compound  case  functional  remark  Ru 3d5/2 core-level binding energy (CLBE, Fermi-level reference, aligned to one measured peak) [eV]  Ru 3d5/2 chemical shift referenced to the substrate's own Ru 3d5/2 line [eV]
Ru(0001), with a quarter layer of O in hcp hollows (2×2)  surface Ru atom (bonded to 9 Ru, and to O and C of the adsorbate; 1.2 Å below the adsorbate-free surface's top heavy atom; one of 2 alike) beside reacted RuCpEt(CO)2 (split into C7H5O2Ru (on Ru) and C2H5 (on Ru)), coverage 0.99 per nm²  PBEsol ΔSCF on r2SCAN+rVV10 geometries  its lab check passed, but had no case like this; other products may be lower  279.82  -0.18